Compound & System & Method & Remark & ΔE$_{B}$(O 1s, initial state) with respect to the pristine-film O average [eV] & Initial-state O 1s core-level binding energy shift relative to the same atom in the defect-free structure [eV] \\
\hline
amorphous Ga-Zn oxide (Ga:Zn = 5:1) & O atom (bonded to 1 Ga and 2 Zn; 3.92 Å from the defect) at an O vacancy (charge +2; the missing O was bonded to 2 Ga and 1 Zn; nearest metals Ga at 2.0 Å, Ga at 2.1 Å, Zn at 2.5 Å, Ga at 3.6 Å and Zn at 3.7 Å) & r²SCAN & not checked against measurements; a learned potential made the glass; without the cell's charged background, about 0.2 eV higher per unit of positive charge; with the core hole its sign may differ & -0.36 & 0.04 \\
a-In–Ga–Zn–O with cation ratio In:Ga:Zn = 2:3:1 & O atom (bonded to 4 In; 3.74 Å from the defect) at interstitial H (charge -1; as H on metal; nearest metals In at 1.8 Å, Zn at 1.9 Å, Ga at 2.3 Å, In at 2.6 Å and In at 3.5 Å) & r²SCAN & not checked against measurements; a learned potential made the glass; usually not the lowest form at this charge; includes a lasting rearrangement of the glass; without the cell's charged background, about 0.2 eV higher per unit of positive charge; with the core hole its sign may differ & 0.11 & -0.11 \\